Computed values

According to r2SCAN meta-GGA, a slab model of the (111) surface of Rb₂S (~9 Å thick) has an E_vac − E_CBM of 0.82 eV.